crystal	system	method	remark	result
amorphous oxide of In and Ga in the atomic ratio 1:1	O atom (of a hydroxyl; neighbours Ga at 1.94 Å (which has 5 O), In at 2.18 Å (6 O), In at 2.54 Å (6 O); H at 1.022 Å; 1.02 Å from the defect) at interstitial H (charge +1; as a hydroxyl; nearest metals Ga at 2.4 Å, Ga at 2.5 Å, In at 2.5 Å, In at 2.6 Å and Ga at 3.1 Å), broadened by 1 eV, energy scale aligned to the experimental peak of ZnO	LAK with a full core hole on r²SCAN geometries	not checked against measurements; a learned potential made the glass	peak cross-section of the O K-edge absorption (1st of 2 peaks) 0.94 Mb; peak cross-section of the O K-edge absorption (2nd of 2 peaks) 1.20 Mb
amorphous InGaZnO4	O atom (neighbours Ga at 1.85 Å (which has 5 O), In at 2.14 Å (6 O), In at 2.24 Å (6 O)), defect-free, quenched sample 2, 1 eV broadening, energy scale calibrated to ZnO's measured peak	LAK with a full core hole on r²SCAN geometries	not checked against measurements; a learned potential made the glass	peak cross-section of the O K-edge absorption (1st of 4 peaks) 0.86 Mb; peak cross-section of the O K-edge absorption (2nd of 4 peaks) 0.75 Mb; peak cross-section of the O K-edge absorption (3rd of 4 peaks) 0.67 Mb; peak cross-section of the O K-edge absorption (4th of 4 peaks) 0.33 Mb
amorphous indium gallium zinc oxide with an atomic ratio of In:Ga:Zn = 2:1:2	O atom (neighbours Zn at 2.01 Å (which has 4 O), Zn at 2.03 Å (4 O), In at 2.14 Å (5 O), In at 2.31 Å (4 O); 2.43 Å from the defect) at an O vacancy (charge 0; the missing O was bonded to 3 In and 1 Ga; nearest metals Ga at 1.6 Å, In at 1.9 Å, In at 2.4 Å, In at 2.4 Å and Ga at 3.5 Å), broadened by 1 eV, energy scale aligned to the experimental peak of ZnO	r²SCAN with a full core hole	not checked against measurements; a learned potential made the glass	peak cross-section of the O K-edge absorption (1st of 5 peaks) 0.99 Mb; peak cross-section of the O K-edge absorption (2nd of 5 peaks) 0.79 Mb; peak cross-section of the O K-edge absorption (3rd of 5 peaks) 0.76 Mb; peak cross-section of the O K-edge absorption (4th of 5 peaks) 0.55 Mb; peak cross-section of the O K-edge absorption (5th of 5 peaks) 0.44 Mb
amorphous indium gallium zinc oxide with an atomic ratio of In:Ga:Zn = 3:1:2	O atom (neighbours Ga at 1.84 Å (which has 4 O), Zn at 1.94 Å (5 O), In at 2.33 Å (5 O), In at 2.36 Å (6 O)), quenched structure 2, no defects, broadening of 1 eV, energy axis shifted so the ZnO peak matches experiment	LAK with a full core hole on r²SCAN geometries	not checked against measurements; a learned potential made the glass	peak cross-section of the O K-edge absorption (1st of 4 peaks) 0.87 Mb; peak cross-section of the O K-edge absorption (2nd of 4 peaks) 0.95 Mb; peak cross-section of the O K-edge absorption (3rd of 4 peaks) 0.88 Mb; peak cross-section of the O K-edge absorption (4th of 4 peaks) 0.37 Mb
amorphous indium gallium zinc oxide with an atomic ratio of In:Ga:Zn = 4:2:3	O atom (neighbours Zn at 1.94 Å (which has 4 O), In at 2.05 Å (5 O), In at 2.16 Å (5 O)), quenched structure 1, no defects, broadening of 1 eV, energy axis shifted so the ZnO peak matches experiment	r²SCAN with a full core hole	not checked against measurements; a learned potential made the glass	peak cross-section of the O K-edge absorption (1st of 3 peaks) 0.98 Mb; peak cross-section of the O K-edge absorption (2nd of 3 peaks) 0.88 Mb; peak cross-section of the O K-edge absorption (3rd of 3 peaks) 0.72 Mb
amorphous indium gallium zinc oxide with an atomic ratio of In:Ga:Zn = 1:1:2	O atom (neighbours Ga at 1.78 Å (which has 3 O), Zn at 1.96 Å (4 O), Zn at 2.02 Å (4 O); 3.41 Å from the defect) at an O vacancy (charge +2; the missing O was bonded to 1 In, 1 Ga and 2 Zn; nearest metals Zn at 2.4 Å, In at 2.5 Å, Zn at 2.7 Å, Zn at 2.9 Å and Ga at 3.0 Å), broadened by 1 eV, energy scale aligned to the experimental peak of ZnO	r²SCAN with half a core hole	not checked against measurements; a learned potential made the glass; includes a lasting rearrangement of the glass	peak cross-section of the O K-edge absorption (1st of 3 peaks) 0.83 Mb; peak cross-section of the O K-edge absorption (2nd of 3 peaks) 0.89 Mb; peak cross-section of the O K-edge absorption (3rd of 3 peaks) 0.96 Mb
amorphous In-Ga-Zn oxide (In:Ga:Zn = 10:1:1)	O atom (neighbours In at 2.06 Å (which has 5 O), In at 2.10 Å (6 O), In at 2.11 Å (5 O)), defect-free, quenched sample 1, 1 eV broadening, energy scale calibrated to ZnO's measured peak	LAK with a full core hole on r²SCAN geometries	not checked against measurements; a learned potential made the glass	peak cross-section of the O K-edge absorption (1st of 3 peaks) 0.98 Mb; peak cross-section of the O K-edge absorption (2nd of 3 peaks) 0.70 Mb; peak cross-section of the O K-edge absorption (3rd of 3 peaks) 0.77 Mb
amorphous In-Ga-Zn oxide (In:Ga:Zn = 3:1:1)	O atom (neighbours In at 2.12 Å (which has 6 O), In at 2.14 Å (6 O), In at 2.18 Å (5 O), In at 2.28 Å (4 O); 3.66 Å from the defect) at an O vacancy (charge 0; the missing O was bonded to 3 In; nearest metals In at 1.7 Å, In at 2.0 Å, In at 2.6 Å, Zn at 3.3 Å and In at 3.6 Å), 1 eV broadening, energy scale calibrated to ZnO's measured peak	r²SCAN with a full core hole	not checked against measurements; a learned potential made the glass	peak cross-section of the O K-edge absorption (1st of 3 peaks) 0.97 Mb; peak cross-section of the O K-edge absorption (2nd of 3 peaks) 0.71 Mb; peak cross-section of the O K-edge absorption (3rd of 3 peaks) 0.37 Mb
amorphous oxide of In and Zn in the atomic ratio 1:1	O atom (neighbours Zn at 1.96 Å (which has 4 O), In at 2.03 Å (5 O), In at 2.13 Å (5 O); 2.53 Å from the defect) at an O vacancy (charge +2; the missing O was bonded to 4 In; nearest metals In at 2.1 Å, In at 2.3 Å, In at 2.6 Å, In at 2.7 Å and Zn at 3.0 Å), broadened by 1 eV, energy scale aligned to the experimental peak of ZnO	LAK with a full core hole on r²SCAN geometries	not checked against measurements; a learned potential made the glass; includes a lasting rearrangement of the glass	peak cross-section of the O K-edge absorption (1st of 2 peaks) 0.81 Mb; peak cross-section of the O K-edge absorption (2nd of 2 peaks) 0.54 Mb
amorphous In-Ga-Zn oxide (In:Ga:Zn = 2:1:1)	O atom (neighbours Ga at 1.88 Å (which has 5 O), Zn at 1.95 Å (5 O), In at 2.06 Å (5 O)), defect-free, quenched sample 2, 1 eV broadening, energy scale calibrated to ZnO's measured peak	r²SCAN with a full core hole	not checked against measurements; a learned potential made the glass	peak cross-section of the O K-edge absorption (1st of 3 peaks) 1.05 Mb; peak cross-section of the O K-edge absorption (2nd of 3 peaks) 0.59 Mb; peak cross-section of the O K-edge absorption (3rd of 3 peaks) 0.72 Mb
amorphous oxide of In and Ga in the atomic ratio 3:1	O atom (neighbours Ga at 1.91 Å (which has 4 O), Ga at 1.98 Å (4 O), In at 2.23 Å (5 O), In at 2.27 Å (5 O)), quenched structure 1, no defects, broadening of 1 eV, energy axis shifted so the ZnO peak matches experiment	r²SCAN with half a core hole	not checked against measurements; a learned potential made the glass	peak cross-section of the O K-edge absorption (1st of 2 peaks) 1.20 Mb; peak cross-section of the O K-edge absorption (2nd of 2 peaks) 1.21 Mb
amorphous indium gallium zinc oxide with an atomic ratio of In:Ga:Zn = 1:2:1	O atom (neighbours Ga at 1.88 Å (which has 4 O), Zn at 1.92 Å (4 O), Zn at 1.95 Å (4 O)), quenched structure 4, no defects, broadening of 1 eV, energy axis shifted so the ZnO peak matches experiment	LAK with a full core hole on r²SCAN geometries	not checked against measurements; a learned potential made the glass	peak cross-section of the O K-edge absorption (1st of 2 peaks) 1.13 Mb; peak cross-section of the O K-edge absorption (2nd of 2 peaks) 0.63 Mb